Calculated properties

Within DFT-r2SCAN, ZrHfCN in Cm, no. 8 is found to have an average DOS within approximately ±0.2 eV of the Fermi level of 0.225 states/eV per atom.